DFT results

compound  symmetry  system  functional  cell volume per atom [Å3/atom]
SnGeSi2O8  P3  +0.8% (0001) biaxial strain  MACE-MPA-0 (machine-learned potential)  19
PbHgO2  Pmma  -  PBE  17